First-principles data

crystal & space group & case & method & Néel temperature from linear-response theory [K] \\
\hline
Cr5F13 & C2/m, #12 & transition: Néel & r2SCAN+U linear response, Monte Carlo & 91 \\
Cs3Fe2Te4F & Imm2 & - & r2SCAN linear response, Monte Carlo & 496 \\
K3Fe2Te4F & Imm2, #44 & - & r2SCAN linear response, Monte Carlo & 513 \\
LaMoO3 & R-3c, #167 & - & r2SCAN linear response, Monte Carlo & 600 \\